Computed values

SnSe, two-dimensional crystal, in the unit cell of GeSe
functional: PBEsol
softest optical mode frequency at q = 0 (negative if unstable): 33.44 cm^-1

WTcO6 (P4/mmm)
functional: PET-OMat-S (machine-learned potential)
bulk modulus: 211 GPa

WSe2, two-dimensional crystal
functional: PBE+rVV10L
computed smallest valence-to-conduction band gap at the same k-point: 1.611 eV

rhombohedral ordered InSe0.75S0.25 (R3m), under biaxial strain of -1.6% in the (0001) plane
functional: PBE+D3(BJ)
computed band-gap energy: 0.51 eV

monoclinic TiTa4VC4 (C2/m), under biaxial strain of +2% in the (001) plane
functional: PBE
average DOS within approximately ±0.2 eV of the Fermi level: 0.285 states/eV per atom

rhombohedral Nb7Fe6 (R-3m)
functional: WC
average DOS within approximately ±0.4 eV of the Fermi level: 1.163 states/eV per atom
spin polarisation in the vicinity of the Fermi level: -13.60 %
largest on-site spin moment: 1.086 μ_B

ordered Zr0.5Ti0.5Se2, two-dimensional crystal, ε_biax = -1.6% in plane
functional: PET-OMat-S (machine-learned potential)
strain energy: 4.395 meV atom⁻¹
mean in-plane stress (σ_xx + σ_yy)/2 (negative in compression): -1.165 N/m

trigonal ordered GaTe0.25Se0.75 (P3m1), under biaxial strain of +1.6% in the (0001) plane
functional: PBE+D3(BJ)
strain perpendicular to the (0001) plane: -1.081 %